Q: What does HSE06 give for the V_{Ga} defect in AgGaP₂Se₆ (P3̄1c) (remark: further charges may be stable)?
A: The (-/2-) thermodynamic transition level above the valence band edge is 0.87 eV, the (-/2-) thermodynamic transition level below the conduction band edge is 0.49 eV, the (2-/3-) thermodynamic transition level above the valence band edge is 1.30 eV and the (2-/3-) thermodynamic transition level below the conduction band edge is 0.06 eV.

Q: What does HSE06 give for the Pᵢ defect in polar orthorhombic ZrO₂?
A: The (-/3-) thermodynamic transition level above the valence band edge is 4.10 eV and the (-/3-) thermodynamic transition level below the conduction band edge is 1.41 eV.

Task: estimate the r2SCAN with HSE06 band edges result for the V_{Ga} defect in BaCaGa₄O₈ (Imm2).
Answer: (3+/2+) thermodynamic transition level above the valence band edge 0.55 eV, (3+/2+) thermodynamic transition level below the conduction band edge 4.37 eV, (2+/+) thermodynamic transition level above the valence band edge 1.20 eV, (2+/+) thermodynamic transition level below the conduction band edge 3.73 eV, (+/-) thermodynamic transition level above the valence band edge 2.23 eV and (+/-) thermodynamic transition level below the conduction band edge 2.70 eV

Q: What does HSE06 give for the (Ga_{Si} + Sn_{Si}) complex in quartz (SiO₂) (P3₂21) (remark: the host may rearrange around Ga_Si–Sn_Si(+1))?
A: The (+/0) thermodynamic transition level above the valence band edge is 0.16 eV and the (+/0) thermodynamic transition level below the conduction band edge is 7.62 eV.